First-principles data

According to a learned potential, at 300 K with vibrations, on a structure that the potential relaxed and DFT didn't, tetragonal Hg$_{2}$CuPdTm$_{4}$ (P4/mmm) has a volume at 300 K from a machine-learned potential including vibrational effects of 22.16 Å³ per atom. At the r2SCAN+rVV10 level, rhombohedral ZrPtSe$_{4}$ (R-3m) shows a computed E$_{g}$^dir of 1.17 eV. According to r2SCAN+rVV10, tetragonal InPbBSe$_{4}$ (I-4) has a V/N of 24 Å³ per atom. According to DFT-r2SCAN, orthorhombic Ga$_{3}$Si$_{5}$P$_{2}$ (Pmma) (non-spin-polarized) has a V/N of 21 Å³ per atom. At the phonons at Γ and the response to a field (r2SCAN+rVV10) level, HgBeGeSe4 (I-4) shows a static dielectric constant used in AMSET of 12.8 and an effective energy of the polar optical phonons of 17 meV. At the DFT-r2SCAN level, monoclinic Cd$_{5}$NiLu (C2/m) shows a V/N of 20 Å³ per atom. At the DFT-HSE06 level, monoclinic SbAsO$_{4}$ (P2$_{1}$/m) shows a computed E$_{g}$^dir of 4.91 eV. According to DFT-r2SCAN, monoclinic LaIBr$_{2}$ (P2$_{1}$/m) has an electronic part of the relative permittivity at the r²SCAN level of 4.60. According to r2SCAN+rVV10, rhombohedral NaCs$_{2}$SbCl$_{6}$ (R3m) has a formation energy of -1.7 eV per atom. According to r2SCAN with independent particles and HSE06's gap, at long wavelengths, tetragonal BeCaB$_{2}$O$_{5}$ (I-4) (gap: HSE06, wavelength: 589, thickness: 500) has a static refractive index in the independent-particle approximation of 1.50 and a long-wavelength birefringence in the independent-particle approximation of 0.017. At the PBEsol, quasi-harmonic to first order level, CsCl-type TlY (Pm-3m) shows an average linear thermal expansion coefficient at 300 K (PBEsol) of 16.1 ppm/°C, an average linear thermal expansion coefficient from 300 to 1000 K calculated with PBEsol of 16.6 ppm/°C, a PBEsol Grüneisen parameter γ at 300 K of 1.88 and a (∂P/∂T)_V at 300 K from PBEsol of 2.97 MPa/K. At the DFT-r2SCAN level, trigonal Li$_{2}$GeI$_{4}$ (P-3m1) shows a calculated density of 4.00 g cm⁻³, an energy relative to the most stable decomposition products of 29 meV/atom and an atomization energy per atom of 2.62 eV per atom.